When a SrLaAu₃(001) slab in Cmcm, orthorhombic (film thickness 9.1 Å) is calculated with WC, the D(E) averaged from about 0.2 eV below to about 0.2 eV above EF is 0.634 states/eV per atom. When a (10-10) film of Ti4Nb3Pt2 (about 8 Å thick (on the ordered crystal's own axes), with Ni for the outermost Pt) is calculated with rev-vdW-DF2, the computed E_gap is 0.00 eV. We ran HSE on a neutral S vacancy (site 2 of 3) in BeZn5S3Se3 in Cm (36-atom cell, from the pure elements) and found that its formation enthalpy is 3.84 eV. We ran r²SCAN on a MnRhNiAl(110) slab in F-43m, cubic (film thickness 4.1 Å) and found that its workfunction is 4.60 eV. We ran HISS on a Cl atom occupying an I lattice site (site 1 of 2) in a sheet of ZrI₂ (sublattice concentration 1/24) (remark: doubtful: the step to a band edge, which was taken from another method's bands, may not hold here) and found that its computed largest spacing between adjacent energy levels near the Fermi level is 0.824 eV and its computed energy gap between occupied and unoccupied states is 0.824 eV. When a neutral Ga-on-P antisite defect (site 1 of 3) in In₃Ga₂P₅ in Imm2, orthorhombic (relative to the pure elements, supercell of 30 atoms) is calculated with MACE-MPA-0 (machine-learned potential), the formation enthalpy is 1.28 eV. We ran PET-MAD-S 1.6 (machine-learned potential) on Ta₄GaTe₃SeS₄ in R3m, rhombohedral and found that its Voigt–Reuss–Hill shear modulus is 19.25 GPa, its Young's modulus (Voigt–Reuss–Hill average) is 51.65 GPa, its ω_max(Γ) of the simulation cell is 364.6 cm^-1, its Poisson's ratio νH in the Hill approximation is 0.342, its aggregate compressional wave velocity VP is 3.303 km s⁻¹ and its polycrystalline shear wave velocity is 1.620 km s⁻¹. When a Cd atom occupying a Mg lattice site (site 3 of 3) in Mg₂ZrPt₃ in P-3m1, trigonal (sublattice concentration 1/12) is calculated with r²SCAN, the cell length a is 4.579 Å, the lattice parameter c is 11.15 Å, the average bond length at the dopant site (14 nearest neighbors) is 3.003 Å and the relative change in volume per atom is 0.389 %. When a neutral Ag vacancy in Pd3AgCu2 in P4/mmm (24-atom cell) is calculated with r2SCAN+SOC (remark: doubtful), the D(E) averaged from about 0.4 eV below to about 0.4 eV above EF is 1.100 states/eV per atom. When a Sb atom occupying an Ir lattice site in Nb₃Ir in Pm-3n, cubic (Sb doping level: 25%) is calculated with HISS, the D(E) averaged from about 0.4 eV below to about 0.4 eV above EF is 0.672 states/eV per atom. We ran HSE12s on the (11-20) surface of InB3N4 in P3m1 (4.1 Å film) (remark: doubtful: this k-mesh is coarse for a metal) and found that its electron affinity (EA) is 4.18 eV. We ran HSE on a CdZn₂O₃(100) slab in I-4m2, tetragonal (film thickness 6.6 Å) and found that its average nearest-neighbor distance is 1.953 Å, its height difference between the highest and lowest nuclei in the film is 5.105 Å and its smallest interatomic separation is 1.867 Å.